First-principles data

HSE06 gives K3Pu3SbS8 [R-3m] a calculated energy gap for one spin direction of 2.85 eV.
r²SCAN predicts that Pr5Ni19 [R-3m] has a mean Bader atomic volume of praseodymium of 18.3 Å³ and a mean Bader atomic volume of nickel of 13.4 Å³.
r²SCAN predicts that La$_2$YMg$_3$ [P4/mmm, tetragonal] has an unscreened free-electron (Drude) plasma energy of 2.81 eV, an energy of the lowest plasmon mode of 10.64 eV, a LSPR quality factor −ε′/ε″ (λ = 633 nm) of 0.47, a fraction of incident sunlight absorbed by an opaque specimen of 39 %, a T$_{lum}$ (film thickness 10 nm) of 30 % and a hyperbolic window width of 0.00 eV.
r²SCAN predicts that Ti$_3$NSe [Cmcm, orthorhombic] has a 3d orbital population per Ti atom (occupied states) of 2.9, a Ti 3d-band center vs. E$_F$ (occupied states) of -2.35 eV, a 2p orbital population per N atom (occupied states) of 4.2, a N 2p-band center vs. E$_F$ (occupied states) of -5.44 eV, a 4p orbital population per Se atom (occupied states) of 4.5 and a Se 4p-band center vs. E$_F$ (occupied states) of -6.03 eV.